First-principles data

Calculations on a 2D sheet of PbS with optB88-vdW yield an E_vac − E_VBM of 4.62 eV.
Calculations on a (110) slab of HfZrO4 (space group I41/a, no. 88) (3.6-Å-thick slab) with DFT-PBEsol yield an E_vac − E_VBM of 6.13 eV.
Calculations on a (11-20) slab of MgCdTe2 (space group P3m1, no. 156) (6.9-Å-thick slab) with DFT (LDA) yield an E_vac − E_VBM of 5.83 eV.
Calculations on a (11-20) slab of PbSnSe2 (space group R-3m, no. 166) (8.5-Å-thick slab) with HSE06@PBE yield an E_vac − E_VBM of 4.79 eV.
Calculations on a (001) slab of molybdomenite (PbSeO3) (12.8-Å-thick slab) with DFT-PBE yield an E_vac − E_VBM of 5.86 eV.
Calculations on a (010) slab of Cd2HgSTe2 (space group Imm2, no. 44) (4.5-Å-thick slab) with DFT (r2SCAN) yield an E_vac − E_VBM of 5.52 eV.
Calculations on a sheet of AuBr (space group P42/ncm) (3 layers) with HSE06@PBE yield an E_vac − E_VBM of 5.75 eV.
Calculations on the (11-20) surface of In2AlP2As (space group P3m1) (6.2 Å film) with DFT (LDA) yield an E_vac − E_VBM of 5.52 eV.
Calculations on a (0001) slab of alpha-quartz SiO2 (9.1-Å-thick slab) with DFT-PBE yield an E_vac − E_VBM of 8.36 eV. When SiO2 (amorphous) is measured, the ionisation energy is 9.4 eV.
Calculations on a (110) slab of YSc4N5 (space group I4/mmm, no. 139) (6.9-Å-thick slab) with PW91 yield an E_vac − E_VBM of 3.01 eV.
With PBE0@PBE, we obtain for a 2D sheet of Janus SnSSe (2L) (remark: doubtful) an E_vac − E_VBM of 7.22 eV.
Calculations on a (100) slab of Ga3NAs2 (space group Imm2, no. 44) (5.6-Å-thick slab) with r2SCAN+D4 yield an E_vac − E_VBM of 5.40 eV.
Calculations on a (110) slab of cubic BN (8.9-Å-thick slab) with RPBE yield an E_vac − E_VBM of 6.51 eV.
Calculations on a (110) slab of zinc-blende InP (space group F-43m, no. 216) (8.4-Å-thick slab) with HSE06@PBE yield an E_vac − E_VBM of 5.63 eV. When the (110) surface of InP (F-43m) is measured, the ionisation energy is 5.77 eV (single crystal, (110) face, 1x1 surface).
Calculations on a (110) slab of zinc-blende SiGe (11.8-Å-thick slab passivated with hydrogen) with DFT-PBEsol yield an E_vac − E_VBM of 4.45 eV.
With DFT-PBEsol, we obtain for a 2D sheet of GaTe an E_vac − E_VBM of 5.01 eV.